Computed values

Calculations on the (010) surface of ScNiGe in Pnma (4.0 Å film) with PET-OMat-S (machine-learned potential) yield a surface formation energy of 1.55 J/m2.
Calculations on YMn3Ga4O12 in Im-3, cubic with HSE06 (remark: not the ground state) yield a Hill-averaged shear modulus GH of 110.7 GPa, an isotropic Young's modulus in the Voigt–Reuss–Hill (VRH) scheme of 284.7 GPa, an elastic stiffness coefficient c11 of 355.9 GPa, an elastic stiffness coefficient c12 of 154.0 GPa, an elastic stiffness coefficient c44 of 117.8 GPa and a highest spin moment of any atom of 3.518 μ_B.
With r2SCAN+SOC, we obtain for Ba2CaAu in P4/mmm, tetragonal a DOS near EF (about ±0.4 eV) of 0.972 states/eV per atom.
Calculations on a Zn-for-Cu substitution in Au5CuBi in P4/mmm, tetragonal (1 in 4) with vdW-DF2 (remark: doubtful: it includes the strain energy of another functional's geometry) yield a substitutional energy of -0.46 eV.
Calculations on In4Ga2PAs5 in Pm with r²SCAN yield an a of 7.271 Å, a cell parameter along the b axis of 4.187 Å and a length of lattice vector c of 10.27 Å.
Calculations on a Te-for-As substitution in a sheet of GeAsSe (1 in 12) with BEEF-vdW (remark: doubtful: it includes the strain energy of another functional's geometry) yield a substitutional energy of 0.58 eV.
Calculations on Cu4In3Bi in Pmm2, orthorhombic with r²SCAN yield a DOS near EF (about ±0.4 eV) of 0.366 states/eV per atom.
With PBEsol+DMFT, we obtain for CaRh3Ge2 in P6/mmm, hexagonal a calculated bandgap of 0.00 eV.